DFT results

Within r²SCAN+D3(BJ)-ATM, KAs2(010) surface (C2/m) (10.9 Å slab) is found to have an electron affinity of 3.10 eV.

Ti2Si (I4/mcm) was studied in mBEEF, where its DOS within ~0.4 eV of EF equals 0.574 states/eV per atom.